formula & system & functional & remark & result \\
\hline
gas-phase reaction ZnCp2 + H2O → ZnCp(OH) + CpH & - & ωB97M-V//PBE0-D3(BJ) & not checked against measurements; the barrier from the reactants' complex may be much higher & enthalpy of activation at 298 K (one step, relative to separated reactants) 23.6 kJ/mol; Gibbs free energy of activation at 298 K and 1 bar (one step, relative to separated reactants) 73 kJ/mol; Gibbs free energy of activation at 500 K and 1 bar (one step, relative to separated reactants) 106 kJ/mol; Gibbs free energy of activation at 700 K and 1 bar (one step, relative to separated reactants) 139 kJ/mol \\
the gas-phase reaction MoOF4 + Si(NH2)4 → Mo(NHSi(NH2)3)(OH)F4 & second reactant: a molecular model of an amino group; surface modeled: silicon nitride & ωB97M-V//ωB97X-D3(BJ) & not checked against measurements; another of the model's groups binds in the highest saddle, which may lie too low; part of the path wasn't followed, so the barrier may be higher & enthalpy of the singlet transition state relative to the separated reactants at 298 K 89.6 kJ/mol \\
gas-phase reaction InCl2(OEt) → InCl2(OH) + C2H4 & - & ωB97M-V//PBE0-D3(BJ) & not checked against measurements & single-step enthalpy barrier at 298 K 252.8 kJ/mol; Gibbs activation energy of the one-step reaction at 298 K and 1 bar 252 kJ/mol; Gibbs activation energy of the one-step reaction at 500 K and 1 bar 251 kJ/mol; Gibbs activation energy of the one-step reaction at 700 K and 1 bar 250 kJ/mol \\
metathesis reaction WF6 + Al(CH3)3 → W(CH3)F5 + Al(CH3)2F in the gas phase & - & ωB97M-V//ωB97X-D3(BJ) & not checked against measurements & enthalpy of the singlet transition state relative to the separated reactants at 298 K 20.8 kJ/mol \\